[r2SCAN meta-GGA] Fe3CoNi8 (C2/m): density of states within about 0.4 eV of the Fermi level = 0.569 states/eV per atom, spin polarisation near the Fermi level = -51.42 %, largest spin moment on one atom = 3.095 μB
[DFT (PBEsol)] Cr3Ni (Cmmm): volume = 11 Å³/atom
[HSE06 hybrid DFT] HfPdNiGa (F-43m), on the lattice of TiPdNiGa: computed band gap = 0.0 eV
[AM05+U+SOC] Pb2HgSeTe2 (I4/mmm): density of states within about 0.2 eV of the Fermi level = 0.212 states/eV per atom